compound; space group; system; functional; remark; net magnetization [μB/atom]
cobalt nickel boride (Co₃NiB₂); #42; -; vdW-DF-cx; -; 0.4
Co2Nb2O7; C2/c; -; r2SCAN; -; 0.0
intermetallic PtNi₂; #139; -; WC; -; 0.5
intermetallic NiFe₂; #164; in the NiAl₂ lattice; PBEsol; -; 2.1
NiAs-type manganese monoselenide; -; +2% biaxial strain parallel to (0001), zero out-of-plane strain; LDA; -; 0.0
calcium nickel vanadium oxide (CaNi₂V₂O₈); #148; -; PBE+U; -; 0.0
RuCoPtRh; P4mm; -; WC; doubtful; 0.4
manganese silicon nitride; #33; -; revPBE; -; 0.0
iron cobalt boride (FeCo₃B₄); #6; -; PBEsol; -; 0.1
intermetallic Hf₆Ni₇Ga₁₆; #225; -; PBE; -; 0.0
iridium niobium vanadium oxide (Ir₂NbVO₈); #47; -; PBEsol; -; 0.1
SbFeO₃; #161; ferromagnetic order; PBE+U; -; 1.0
Cu₂Co₂AsSb; #99; +1.5% uniaxial deformation along [110], cell otherwise fixed; PBE; -; 0.1
Fe₂S₃O₁₂; #148; (0001) plane strained biaxially by -2%; PBEsol; -; 0.6
FeAlNP; #156; -; LDA; not the ground state; 0.9
bismuth iron aluminum oxide (BiFe₂AlO₆); #146; strained +2.4% in shear between [11̄00] and [0001]; PBEsol+U; -; 0.0
lead titanium vanadium sulfide (Pb₂TiVS₆); #25; (001) plane strained biaxially by +1.6%; PBEsol; -; 0.1
spinel Co3Se4; Fd-3m; -; PBE; doubtful; 0.0
titanium niobium oxide (TiNbO₄); #115; under 1.5 GPa pressure; r2SCAN; -; 0.2
Fe₂OTe; #166; -; PBEsol; not the ground state; 1.5
molybdenum rhenium selenide (MoReSe₄); #187; -; r²SCAN+rVV10; -; 0.2
PdCo2Ni; Pmm2; -; PBEsol; -; 1.2
Ti2CrN3; P-3m1; -; LDA (VWN); -; 0.3
potassium chromite; #12; -; RPBE; -; 0.0